Calculated properties

formula  space group  system  theory  remark  result
orthorhombic La₂Au  Pnma  r²SCAN meta-GGA geometry, axes labelled c, a, b from longest to shortest  LAK  -  ballistic conductance per unit area across the (111) plane 0.396 ×10¹⁵ S/m²
rhombohedral LiSnS₂  R3̄m  cell and coordinates from the r²SCAN meta-GGA  DFT-PBEsol  the lattice has imaginary phonons at 295 K in one or more functionals  ballistic conductance per unit area across the (0001) plane 0.356 ×10¹⁵ S/m²; ballistic conductance per unit area across the (101̄0) plane 0.397 ×10¹⁵ S/m²; ballistic conductance per unit area across the (112̄0) plane 0.395 ×10¹⁵ S/m²; ballistic conductance per unit area across the (101̄1) plane 0.390 ×10¹⁵ S/m²
orthorhombic MgNiGe  Pnma  -  DFT-r2SCAN  not checked against measurements  ballistic conductance per unit area across the (111) plane 0.590 ×10¹⁵ S/m²; ballistic conductance per area, mean over all planes 0.535 ×10¹⁵ S/m²
orthorhombic Cu₂SnTe₃  Imm2  r²SCAN geometry, a < c < b setting  LAK  without dispersion, so weakly bound layers or chains may lie too far apart; its Fermi surface is small, so slight doping could change this greatly; it has a gap, or nearly one, in some functional, so may be no metal  ballistic conductance per unit area across the (111) plane 0.0192 ×10¹⁵ S/m²